Calculated properties

crystal	space group	method	remark	magnetization M [μ_B/atom]
KLaO₄Zr	P4̄2₁m, No. 113	r²SCAN	-	0.00
Co₂GaLa₂	C2/c, No. 15	r²SCAN	-	0.00
LaBi3O6	P2/c	r²SCAN	-	0.00
Ni₂Si₂Th	I4/mmm, No. 139	GGA-PBE	-	0.00
GaHg₂O₆Ta	R3̄, No. 148	r²SCAN+rVV10	-	0.00
defect chalcopyrite CdGa2Te4	I-4	r²SCAN+rVV10	-	0.00
La₂Tl	I4/mmm, No. 139	GGA-PBE	-	0.00
Ga₄MgMo₂	I4/mmm, No. 139	r²SCAN	-	0.00
Nb₂Sn₃Ti₃	P6₃/mcm, No. 193	LDA	-	0.00
LaMg₄Pr	P4/nmm, No. 129	r²SCAN	4f moments left out; the magnetic order is undecided	0.04
CdP₁₄Pb	Pnma, No. 62	r²SCAN	-	0.00
AlLi₅Se₄	P2₁/m, No. 11	r²SCAN	-	0.00
Bi₂La	I4/mmm, No. 139	r²SCAN+rVV10	-	0.00
NpSn₂	Cmmm, No. 65	r²SCAN	-	0.00
AsCa₂Cl	I4₁/amd, No. 141	r²SCAN+rVV10	-	0.00
MnO₇V₂	P312, No. 149	r²SCAN+U	-	0.00